Crystal; Symmetry; Case; Functional; Remark; Conduction band minimum below the vacuum level [eV]; experiment
GeSSe; #156; 2D sheet, 3 layers; r²SCAN+D3(BJ); doubtful; 6.3; -
GeSb2Se4; #160; 2D sheet, 1 layer; DFT (LDA); doubtful; 4.8; -
SiGe2N4; #11; (010)-oriented surface, 7.6 Å film; BLYP; -; 4.7; -
monoclinic KO3Cl; -; (010)-oriented surface, 8.4 Å film; PBE+D3; -; 2.0; -
SnPb2SeTe2; #164; (10-10)-oriented surface, 11.8 Å film; r²SCAN+rVV10; -; 4.0; -
Bi2O2Se; #139; (101)-oriented surface, 7.4 Å film; HSE06+D3(BJ); -; 2.7; -
H5As3O10; P-1; sheet, 1 layer; r²SCAN+D4; -; 4.2; -
GaTe; -; sheet; DFT (r2SCAN); -; 3.7; -
ordered Hf0.5Zr0.5O2; #59; (100)-oriented surface, 3.6 Å film; DFT-PBEsol; -; 2.5; -
hafnium tantalum oxide (HfTa2O6); #164; (11-20)-oriented surface, 7.2 Å film; DFT-PBEsol; -; 4.0; -
gallium aluminum phosphide (GaAl2P3); #156; (11-20)-oriented surface, 7.7 Å film; DFT (r2SCAN); -; 4.2; -
ilmenite-type NbLiO3; #148; (0001)-oriented surface, 18.9 Å film; HSE06@PBE; -; 2.0; NbLiO3 (R3c): electron affinity = 1.5 eV
low cristobalite (SiO2); -; (100)-oriented surface, 7.6 Å film; DFT (LDA); -; 2.1; SiO2 (phase not stated): electron affinity = 0.9 eV
zirconium platinum silicide (ZrPtSi); #216; (110)-oriented surface, 10.7 Å film; DFT-PBEsol; -; 3.8; -
In2SSe2; -; sheet; DFT-PBE; doubtful; 5.2; -
In2AlP3; P3m1; (11-20) surface, 4.1 Å film; DFT-PBE; -; 3.6; -
HfSiO4; #65; (010)-oriented surface, 6.5 Å film; DFT-PBEsol; -; 5.4; -
4H-SnS2; P63mc; sheet, 3 layers; r²SCAN+D3(BJ); -; 5.3; SnS2 (P-3m1): electron affinity = 4.16 eV (single crystal, 300 K, slight surface contamination, possible band bending, XPS and IPES)
Ba2YNbO6; Fm-3m; (110) surface, 6.0 Å film; LAK; -; 2.7; -
indium aluminum nitride (InAl2N3); -; (11-20) slab, about 10 Å thick (on the ordered crystal's own axes), with Ga for the outermost In; DFT-PBE; -; 4.1; -
layered hexagonal AlN; -; (10-10)-oriented surface, 8.6 Å film; PBE+D3(BJ); -; 3.0; AlN (wurtzite, P63mc): electron affinity = 1.9 eV (298 K)
anatase HfO2; I41/amd; (001) surface, 13.1 Å film; DFT-PBEsol; -; 2.3; HfO2 (phase not stated): electron affinity = 2.7 eV
ordered Si0.5Ge0.5; #166; (11-20)-oriented surface, 3.9 Å film, hydrogen-capped; DFT-PBE; -; 2.9; -
calcium gallium arsenide (CaGa2As2); #166; (11-20)-oriented surface, 4.0 Å film; DFT (r2SCAN); -; 3.0; -
Zn2NCl; #33; (010)-oriented surface, 7.3 Å film; DFT-PBEsol; -; 4.0; -
lanthanum yttrium oxide (LaYO3); #164; (11-20)-oriented surface, 7.5 Å film; PBE+rVV10L; -; 1.5; -
MgSiO3; C2/m; (100) surface, 15.5 Å film; DFT-PBEsol; -; 3.3; -
ordered TiS1.5Se0.5; #8; 2D sheet, 2 layers; DFT (r2SCAN); doubtful; 5.9; -
diamond cubic Si; Fd-3m; (001) surface, 9.5 Å film, hydrogen-capped; DFT-PBE; -; 3.8; -
wurtzite ZnTe; #186; (11-20)-oriented surface, 6.4 Å film; DFT-PBEsol; -; 3.5; ZnTe (zincblende, F-43m): electron affinity = 3.53 eV
t-ZrO2; -; (100)-oriented surface, 9.0 Å film; DFT-PBE; -; 2.0; ZrO2 (phase not stated): electron affinity = 2.5 eV
ordered Ga0.5Al0.5Sb; #160; (11-20)-oriented surface, 11.0 Å film; DFT-PBE; -; 4.1; -